Calculated properties

dissociation of adsorbed HCOOH into adsorbed HCOO and H on Cl-precovered Mo(110) (5.3 Cl atoms per nm²), 1.12 nm² cell by rev-vdW-DF2 (remark: this method missed its lab check on clean surfaces' barriers; the barrier may be too high, as the path starts above the reactants' lowest state; the layer rearranges into a higher form than its reference, and a lower one may exist; any barrier to entering the layer is left out) → energy of the transition state relative to the gas-phase reactant -0.45 eV
gaseous Hf(OiPr)4, name: tetraisopropoxohafnium by ωB97M-V//ωB97X-D3(BJ) (remark: not checked against measurements) → vertical ionization energy 9.37 eV, adiabatic ionization energy 8.69 eV
amorphous form of Ga2O3, Ga atom (bonded to 5 O at 1.87 to 2.09 Å), defect-free, quenched sample 1 by LAK on r²SCAN geometries (remark: such values missed their lab check; a learned potential made the glass) → quadrupole coupling C_Q of ⁷¹Ga -15.5 MHz
e + CH2FCHF2 → H + CH2FCF2+ + 2e (dissociative ionization, gas phase), parent molecule: 1,1,2-trifluoroethane by B2GP-PLYP-D3(BJ)//ωB97X-D3(BJ) (remark: this method's mean absolute error is over its lab check's limit) → thermochemical threshold energy at 0 K 12.54 eV
gaseous ZrF2(NMe2)⁻, singlet, anion of: (dimethylamido)difluorozirconium by ωB97X-D3(BJ) → Zr-F distance (center to ligand) 1.959 Å, Zr-N distance 2.055 Å, F-Zr-F angle 126 degrees, F-Zr-N angle 117 degrees
Ge(100)-(2×1), with one H on each dimer atom, band of the antisymmetric C-H stretch of CH3 bonded to N (the lower in wavenumber of 2 such; 9 modes per cell) at the reacting site after the step Ge-H* + Hf(NMe2)4 → Ge-Hf(NMe2)3* + HNMe2, 1.3 nm² cell by GGA-PBEsol (remark: the product may have lower forms) → harmonic wavenumber (intensity-weighted mean) 2915 cm-1
amorphous In-Ga-Zn-O (In:Ga:Zn = 2:1:2), Ga atom (bonded to 4 O; to 5 O without the defect; 3.23 Å from the defect) at an O vacancy holding two H (charge 0; as two H on metals; the missing O was bonded to 1 In, 1 Ga and 2 Zn; nearest metals Zn at 2.0 Å, Zn at 2.0 Å, Ga at 2.5 Å, In at 2.8 Å and Zn at 3.1 Å) by r²SCAN (remark: such values missed their lab check; a learned potential made the glass; includes a lasting rearrangement of the glass) → quadrupole coupling C_Q of ⁷¹Ga 21.9 MHz, field-gradient asymmetry η 0.65
amorphous In-Zn oxide (In:Zn = 1:1), In atom (bonded to 4 O; to 5 O without the defect; 2.29 Å from the defect) at an O vacancy (charge 0; the missing O was bonded to 4 In; nearest metals In at 1.7 Å, In at 2.2 Å, In at 2.3 Å, In at 2.6 Å and Zn at 3.1 Å) by HSE06 on r²SCAN geometries (remark: such values missed their lab check, which had only other elements; a learned potential made the glass; includes a lasting rearrangement of the glass) → quadrupole coupling C_Q of ¹¹⁵In 167 MHz
wurtzite aluminum nitride, (H(i)–N(i)) defect complex, charge +1, spin 1/2, about C1 symmetry, nucleus: Al with 4 N at 1.85 to 1.87 Å, 1.85 Å from the atom with the most spin by HSE → quadrupole coupling eQVzz/h of ²⁷Al 7.11 MHz, field-gradient asymmetry η 0.27, net spin on the atom (in its Voronoi cell) -0.001 electrons, net s spin on the atom (in its PAW sphere) -0.003 electrons, net p spin on the atom (in its PAW sphere) -0.006 electrons, net d spin on the atom (in its PAW sphere) 0.003 electrons
a shorted capacitor of wurtzite Al0.67Sc0.33N (0001) between Pt(111) electrodes, 8 cation planes thick, ordered alloy with zigzag chains of the rarer cation, fcc Pt strained to fit the film, single domain, with 1 N added for each outermost cation at its top interface, polarized away from the top interface, planes counted from the interface that the polarization points away from by r²SCAN+rVV10 (remark: not checked against measurements; an interface reacted) → out-of-plane polar cation-anion offset in cation plane 7 0.50 Å, out-of-plane polar cation-anion offset in cation plane 8 0.55 Å
ion-pair dissociation of gaseous W(NH3) into W⁻ and NH3⁺ by electron impact by r²SCAN-D4//ωB97X-D3(BJ) (remark: not checked against measurements) → thermochemical threshold energy at 0 K 9.86 eV
amorphous Al3Hf, melt-quenched by GGA-PBEsol (remark: a learned potential made the glass) → shortest distance from Hf to the nearest Hf 2.90 Å, shortest distance from Hf to the nearest Al 2.60 Å, shortest distance from Al to the nearest Al 2.43 Å
gaseous Li8(OtBu)8 in the saturated vapor over solid Li8(OtBu)8, molecular crystal, space group I-4, 1 formula unit per primitive cell by r²SCAN-D4//rev-vdW-DF2 (remark: the same calculation in rev-vdW-DF2 missed its lab check on differences between like compounds; melting and decomposition are ignored; this method overstates metal-organics' vapor pressures, on average over tenfold; the crystal's structure is less sure, from a coarse mesh) → mole fraction (at the temperature where the vapor pressure is 1 Torr) 1
the bcc Mo(110) / 7.2 C atoms per nm² / hcp Ru(0001) junction, listed from the bottom up, matched at 14:15 surface cells, strained by up to 1.4%, each crystal's close-packed rows turned from the last one's by 11° by r²SCAN (remark: this method missed its lab check; an idealized interface; the parted faces rebuild; a lower structure may exist) → work of separation (at the weakest cut) 4.53 J/m²
Hf4CuSi4 (#12), r2SCAN structure, axes b < c < a by HSE06 + Boltzmann transport with a constant mean free path (remark: the same calculation in r2SCAN missed its lab check) → ordinary weak-field Hall coefficient at 295 K (negative if electron-like) (averaged over directions) 6.81 ×10⁻¹⁰ m³/C
disordered RuO2/Ru(0001) with 3.8 OH nm⁻², a stand-in for ruthenium's native oxide, reaction [C2H3O2]* + Ru(tmm)(CO)3 → [C2H3O2]Ru(tmm)(CO)2* + CO (Ru(tmm)(CO)3 = tricarbonyl(trimethylenemethane)ruthenium) at a full inhibitor layer of acetic acid (bound by AcOH + OH* → C2H3O2* + H2O; 3.8 per nm²), 1.57 nm² cell, gas at 10 Pa by transition-state theory on rev-vdW-DF2//r²SCAN+rVV10 (remark: not checked against measurements; an unconfirmed saddle; its electronic state is in doubt; one patch of a glass that a learned potential made; with estimated vibrations) → log10 of the net rate per site in s⁻¹, ignoring competing reactions (150 °C) -16.5, log10 of the net rate per site in s⁻¹, ignoring competing reactions (250 °C) -13.6, log10 of the net rate per site in s⁻¹, ignoring competing reactions (350 °C) -11.6
amorphous SiO2 with 4.1 OH per nm², (cyclopentadienyl)tris(dimethylamido)hafnium adsorbed on a full inhibitor layer of 1,3-dimethylimidazol-2-ylidene (bound by IMe + H* → C5H9N2*; 0.7 per nm²), 1.45 nm² cell by ωB97M-V//r²SCAN+rVV10 (remark: not checked against measurements; one patch of a glass that a learned potential made; the slab has a lower form) → molecular adsorption energy (negative if bound) -0.86 eV
β-Si3N4(0001) (NH2: 6.0 nm⁻², NH: 6.0 nm⁻²), band of the Si-N stretch of NH2 bonded to Si (mixed with the motion of the slab's own bonds; 2 modes per cell) at the reacting site before the step N-MoF5* + NH3 → N-MoF4(NH2)* + HF (earlier: MoF6 binds at N-H and loses F as HF; one surface proton had also moved), 1.5 nm² cell by GGA-PBEsol → mean length of the stretching bonds 1.721 Å
m-hafnium oxide, Te(O) defect, on the O site with 3 Hf neighbours at a mean 2.08 Å, net spin 0 μB at charge 0 and 1 μB at charge -1 by r²SCAN (remark: from an extrapolated curve; such barriers missed their lab check, and real ones can be far lower) → classical capture barrier from the configuration-coordinate curves (electron capture at charge 0) 0.13 eV, Marcus capture barrier (electron capture at charge 0) 0.15 eV
TS2 for cleavage of the Hf–O bond of the HfO2 model cluster Hf(OH)3-OHf(OH)3 by H2SO4 in water, 3 further explicit waters, etchant at 1 mol/L, its parts already together, a path on which the metal first binds the new group; at this point: H transfer by ωB97M-V/SMD//B3LYP-D4 → Hf-O Wiberg bond order (bond to the leaving group) 0.34, intrinsic atomic orbital charge on the central Hf 1.75 e, intrinsic atomic orbital charge on the leaving O -0.75 e
layered hexagonal (held flat) Al0.67Sc0.33N with Ca on 6.25% of the cation sites and compensating vacancies on 2.08% of the N sites, stress-free, one quasi-random Al29Sc16Ca3N47 cell by HSE06 on r²SCAN+rVV10 geometries (remark: not checked against measurements) → highest filled level relative to the wurtzite phase's (aligned at the anions) 0.91 eV, lowest empty level relative to the wurtzite phase's (aligned at the anions) -0.62 eV
gas-phase reaction Sn(acac)2 + H2O → Sn(OH)(acac) + Hacac, acac: acetylacetonato by ωB97M-V//PBE0-D3(BJ) (remark: not checked against measurements) → reaction enthalpy at 298 K 42.7 kJ/mol, Gibbs energy of reaction at 298 K and 1 bar 27 kJ/mol, Gibbs energy of reaction at 500 K and 1 bar 16 kJ/mol, Gibbs energy of reaction at 700 K and 1 bar 4 kJ/mol
HfO2 film on the In-terminated InP(001) substrate, O atom (bonded to 3 Hf at 2.03 to 2.29 Å; 2.2 Å into the amorphous HfO2 from the interface) in a stack by HSE06 ΔSCF (remark: atoms' shifts narrowly missed their lab check; one small model of the interface) → core-level O 1s binding-energy shift (relative to the mean line inside the amorphous HfO2) -0.18 eV
interfacial Si dangling bond with two Si and one O neighbours at SiO2 on Si0.75Ge0.25(001) coherently strained to Si, 0.7 Å into the Si0.75Ge0.25 from interface 2, total charge 0, reaction: Si• + H2O → Si-OH + H by HISS (remark: one path at one site in one model; the released atom ends up bonded, not free; an end point may not be fully relaxed; more than one step, with one saddle converged; not checked against measurements) → energy of the transition state relative to the neutral dangling bond alone and H2O in the gas 1.22 eV